When the reaction [C6H6N]* + MoO2Cl2 → Cl* + [C6H6N]MoO2Cl at a full inhibitor layer of aniline (bound by aniline + NH2* → C6H6N* + NH3; 3.8 per nm²), less one molecule per cell, on aminated m-HfO2(001) with 3.8 bridging NH2/nm² and 3.8 bridging OH/nm² (1.06 nm² cell) is calculated with optB88-vdW//r²SCAN+rVV10 (remark: not checked against measurements; in the adsorbed product the ligand only bridges to the surface; the slab has a lower form), the reaction energy from the separated reactants to the adsorbed products is -1.20 eV.